At the PBEsol+DMFT level, a P_{N} center (next to 3 Cr and 3 Ti) in CrTi2ZrN4 (R3m) (1 of 16 replaced) shows a maximum dynamically screened moment of a d shell in the paramagnetic state of 2.535 μ_B and a maximum short-time (τ = 0) d-shell moment of 2.838 μ_B.
At the LDA level, a V_{Mg}^0 center in MgY3Ag4 (P4/mmm) (simulation box of 32 atoms) shows a D(E) averaged from about 0.4 eV below to about 0.4 eV above EF of 0.781 states/eV per atom.
At the PET-OMAD-S (machine-learned potential) level, Sc4BiSbS2 (C2/c) shows a Hill-averaged shear modulus GH of 43.41 GPa, an E_VRH of 108.8 GPa, a highest Gamma-point phonon wavenumber of the calculated cell of 281.4 cm-1, an excess enthalpy over a mechanical mixture of Pmmn Sc2SbS and Pmmn Sc2BiS of 2.346 meV/atom, a polycrystalline Poisson's ratio ν (Hill average) of 0.253 and a speed of sound (longitudinal, polycrystalline) of 4.857 km s⁻¹.
According to r2SCAN, Ba2Au4ZnGe3 (P-4m2) has a lattice parameter a of 4.661 Å and a lattice constant c of 10.43 Å.
According to r2SCAN, an Al_{Li} center (site 1 of 3) in Li7TaO6 (R3) (1 of 14 replaced) has a substitutional energy of 3.37 eV.
According to PET-OMat-S (machine-learned potential), V2AlN (P63/mmc) (remark: without LO-TO splitting) has a highest optical phonon frequency at Γ of 586 cm-1.
According to LDA, the (110) face of Al2SiSe (I-42d) (4.0 Å thin film) has an ionisation energy of 5.41 eV.
According to r2SCAN+rVV10, the (100) face of SrPd2Ge2 (I4/mmm) (8.7 Å thin film) has a D(E) averaged from about 0.2 eV below to about 0.2 eV above EF of 0.542 states/eV per atom.
According to HSE06, the (010) face of Sr2Bi2O2Se3 (C2/m) (8.1 Å thin film) has a calculated bandgap energy of 2.27 eV.
At the PET-OMat-S (machine-learned potential) level, Ru3Co3CuNi (Pmm2) shows an average volume per atom of 12.2 A^3/atom.
According to HSE12+SOC, Nb2Mo8CuPtAl4 (Cm) has a D(E) averaged from about 0.4 eV below to about 0.4 eV above EF of 0.371 states/eV per atom.
According to MACE-MPA-0 (machine-learned potential), Mn2Au10AlIn (I4/mmm) has a Hill-averaged shear modulus GH of 13.86 GPa, an E_VRH of 39.71 GPa, a highest Gamma-point phonon wavenumber of the calculated cell of 257.6 cm-1, a polycrystalline Poisson's ratio ν (Hill average) of 0.432, a speed of sound (longitudinal, polycrystalline) of 2.898 km s⁻¹ and a transverse sound velocity vt of the polycrystalline aggregate of 1.002 km s⁻¹.
At the r2SCAN level, CsGaH4 (Pnma) shows a lattice parameter a of 10.02 Å, a cell length b of 5.871 Å and a lattice constant c of 7.885 Å.
At the r2SCAN level, the (001) face of CoNi2Al2 (I4/mmm) (21.5 Å thin film) shows a WF of 4.75 eV.
At the r2SCAN level, an Al_{Ge} center in Sc10Ge3Te3 (P31m) (1 of 9 replaced) shows a lattice parameter a of 8.223 Å, a lattice constant c of 5.837 Å, a ⟨d⟩ from the doped site to its 11 NNs of 3.042 Å and a relative change in mean atomic volume of 0.428 %.
At the PBEsol level, a Pd_{Ni} center (next to 8 Au and 4 Ni) in Ni3Au5 (Cmmm) (1 of 12 replaced) shows a D(E) averaged from about 0.4 eV below to about 0.4 eV above EF of 1.341 states/eV per atom, a DOS spin polarization near EF of -14.90 % and a highest spin moment of any atom of 0.185 μ_B.
According to r2SCAN, the (100) face of In3NSb2 (I-4m2) (6.3 Å thin film) has an ionisation energy of 4.53 eV.
At the SevenNet-0 (machine-learned potential) level, a neutral Zr vacancy in tetragonal ZrOS (P4/nmm) (24-atom cell, from the pure elements) shows a formation energy E_f of 8.14 eV.
At the HISS level, a Ge_{Ga} center in langasite-type Ba3Ga3Si2TaO14 (1 of 6 replaced) shows a calculated largest gap near EF of 3.721 eV, a calculated gap between the highest occupied and lowest unoccupied levels of 2.065 eV, a cell spin magnetic moment of 1 μ_B and a highest spin moment of any atom of 0.191 μ_B.
At the r2SCAN level, the (001) face of Mn2Fe5 (P-1) (12.3 Å thin film) (remark: doubtful) shows a DOS spin polarization near EF of -52.77 %.
According to optB86b-vdW, a Si_{W} center in tungstia (P4/nmm) (1 of 8 replaced) (remark: doubtful: the moment doesn't fit the electron count, so bands are partly filled on this k-mesh) has a cell spin magnetic moment of 1.777 μ_B and a highest spin moment of any atom of 0.862 μ_B.
According to r2SCAN, Sc4Ni8Pt8ZnAu3 (Fmm2) has a formation enthalpy of -0.60 eV/atom.
According to PBEsol, La2PdCu (Amm2) has a calculated bandgap energy of 0.00 eV.
At the PBEsol level, the (100) face of CaMg2Cu4 (I4/mcm) (7.7 Å thin film) shows a WF of 3.92 eV.